At the r2SCAN+rVV10 level, a surface Si atom (bonded to 3 O, and to C of the adsorbate; 1.2 Å below the adsorbate-free surface's top heavy atom) beside reacted InMe3 (split into C2H6In (on O) and CH3 (on Si)) on amorphous SiO2 with 4.1 Si-CH3 per nm² (coverage 0.69 per nm²) (remark: one small patch, and a learned potential made the glass; other products may be lower) shows a min. Si-O bond distance of 1.61 Å, a max. Si-O bond distance of 1.62 Å and a substrate–adsorbate bond distance d(Si–C) of 1.84 Å.